DFT results

Task: estimate the DFT (LDA) result for a neutral scandium-site vacancy (V_Sc) (site 4 of 5) in Sc12GaAl3 [P4/mmm, no. 123] (vs. pure elements, 32 atoms/cell) (remark: doubtful: it includes the strain energy of another functional's geometry).
Answer: formation energy 1.85 eV

Q: What does DFT-HSE06 give for a gold dopant on a copper site (Au_Cu) in PtCuZn3 [C2/c, no. 15] (1 out of 6)?
A: The substitution energy is -0.10 eV.

Q: What does DFT-PBEsol give for an oxygen dopant on a nitrogen site (O_N) (site 4 of 4) in ZrTi2N3 [P-3m1, no. 164] (1 out of 24)?
A: The density of states within about 0.4 eV of the Fermi level is 0.374 states/eV per atom.

Task: estimate the DFT-r2SCAN result for Al2PSb(110) [I-42d, no. 122] (4.1 Å thick layer).
Answer: surface energy 0.63 J/m²

Q: What does DFT-r2SCAN give for an antimony dopant on an indium site (Sb_In) in zinc-blende InP (1 out of 16)?
A: The substitution energy is 2.44 eV.

Task: estimate the r2SCAN+D3(BJ)-ATM+SOC result for SnTeS4 [C2/m].
Answer: calculated band gap 0.79 eV

Q: What does DFT-PBEsol give for InSbTe4 [C2/m]?
A: The elastic Debye temperature is 128.0 K.

Q: What does r2SCAN-L give for an antimony dopant on a phosphorus site (Sb_P) (next to 3 Al and 1 In) in InAl5N3P3 [P3m1, no. 156] (1 out of 12) (remark: doubtful: it includes the strain energy of another functional's geometry)?
A: The substitution energy is 2.45 eV.

Task: estimate the DFT-HSE06 result for the (100) surface of LuCuAs2 [P4/nmm] (3.8 Å film) (remark: doubtful).
Answer: calculated smallest direct gap 0.630 eV

Q: What does DFT-r2SCAN give for Cd substituting for Lu in Lu2Sn2O7 [Fd-3m] (1 in 8)?
A: The lattice constant a is 10.32 Å, the mean distance from the doped site to its 8 nearest neighbours is 2.494 Å and the change in volume per atom is 0.532 %.

Q: What does DFT-r2SCAN give for the (11-20) surface of NiBiTe [P3m1] (8.0 Å film)?
A: The work function is 4.53 eV.

Q: What does rev-vdW-DF2 give for In2Ga2SSe3 [Pm, no. 6]?
A: The calculated smallest direct gap is 0.456 eV.

Q: What does r2SCAN+SOC give for V3Mo2Ru(101) [P4/mmm, no. 123] (11.4 Å thick layer) (remark: doubtful: it includes the strain energy of another functional's geometry)?
A: The surface energy is 3.19 J/m².

Task: estimate the DFT-r2SCAN result for MgRh4Se8(001) [F-43m, no. 216] (15.6 Å thick layer).
Answer: density of states within about 0.2 eV of the Fermi level 0.591 states/eV per atom

Task: estimate the DFT-PBEsol result for a neutral aluminum-site vacancy (V_Al) (next to 10 Al and 2 Cr) in CrAl7 [Fm-3m, no. 225] (calculated in a cell of 32 atoms).
Answer: density of states within about 0.4 eV of the Fermi level 0.495 states/eV per atom, spin polarisation near the Fermi level 7.09 % and largest spin moment on one atom 2.795 μB

Q: What does HISS+SOC give for BaPtGa2(11-20) [R-3m, no. 166] (4.3 Å thick layer)?
A: The work function is 2.75 eV.

Task: estimate the DFT-r2SCAN result for a germanium dopant on an antimony site (Ge_Sb) (site 3 of 5) in InGaAl3Sb5 [R3m, no. 160] (1 out of 20).
Answer: lattice constant a 4.389 Å, lattice constant c 54.11 Å, mean distance from the doped site to its 4 nearest neighbours 2.496 Å and change in volume per atom -1.185 %

Task: estimate the DFT-r2SCAN result for neutral antisite magnesium on the zinc sublattice (Mg_Zn) (site 2 of 7) in MgZn7S7Te [P1, no. 1] (vs. pure elements, 32 atoms/cell).
Answer: formation energy -1.18 eV

Task: estimate the MS2 result for MoWFe6Si4 [I4/mmm, no. 139].
Answer: calculated band gap 0.00 eV

Task: estimate the DFT-PBEsol result for the (110) surface of Hf2ZrCo3 [P4/mmm] (8.8 Å film).
Answer: mean distance to the nearest neighbour 2.567 Å, distance between the film's outermost nuclei 6.783 Å and shortest distance between two atoms 2.495 Å

Task: estimate the DFT-r2SCAN result for a neutral aluminum-site vacancy (V_Al) in RbAlS2 [Ama2, no. 40] (calculated in a cell of 48 atoms).
Answer: net spin moment of the cell 1 μB and largest spin moment on one atom 0.175 μB

Q: What does DFT-PBEsol give for a neutral phosphorus-site vacancy (V_P) in KNa2PO3S [Cm, no. 8] (vs. pure elements, 32 atoms/cell) (remark: doubtful: two programs disagree under PBEsol)?
A: The formation energy is 6.16 eV.

Task: estimate the MS-PBEl result for RuCuO4 [P21/c, no. 14] (remark: doubtful: it includes the strain energy of another functional's geometry).
Answer: formation energy -0.60 eV per atom

Q: What does DFT-HSE06 give for a sulfur dopant on a tellurium site (S_Te) (3-fold site) in Mo3Te4 [R-3, no. 148] (1 out of 16) (remark: doubtful: it includes the strain energy of another functional's geometry)?
A: The substitution energy is -0.60 eV.

Q: What does r2SCAN+D4 give for BiSbSe2Te [R3m, no. 160] (remark: doubtful: it includes the strain energy of another functional's geometry)?
A: The formation energy is -0.27 eV per atom.

Q: What does TM give for Sr2CrO3 [Immm, no. 71]?
A: The magnetic moment is 0.53 μB per atom.

Task: estimate the HSE06+D3(BJ) result for Hf2Ta2TeSe [Imma, no. 74].
Answer: density of states within about 0.4 eV of the Fermi level 0.454 states/eV per atom and energy of mixing from HfTaSe and HfTaTe in the P4/nmm structure 17.35 meV/atom

Q: What does DFT-HSE06 give for Li3ClI2(100) [Imm2, no. 44] (6.4 Å thick layer)?
A: The calculated band gap is 5.46 eV.

Q: What does r2SCAN+rVV10 give for the (010) surface of TiAl2 [Pmmn] (9.4 Å film) (remark: doubtful: it includes the strain energy of another functional's geometry)?
A: The surface energy is 1.81 J/m².

Task: estimate the DFT-HSE06 result for LiRhS2 [P-3m1, no. 164].
Answer: calculated band gap 1.89 eV

Task: estimate the DFT-HSE06 result for a gallium dopant on a germanium site (Ga_Ge) (site 2 of 2) in HfGe3O8 [C2/m, no. 12] (1 out of 9) (remark: doubtful: a missing or small moment may come from starting with too little spin, or none).
Answer: calculated widest gap near the Fermi level 3.862 eV and calculated gap between filled and empty levels 0.000 eV

Task: estimate the HSEsol result for a neutral germanium-site vacancy (V_Ge) (next to 3 Ge and 1 Si) in Ge3Si2C [P3m1, no. 156] (calculated in a cell of 24 atoms) (remark: doubtful).
Answer: density of states within about 0.4 eV of the Fermi level 0.216 states/eV per atom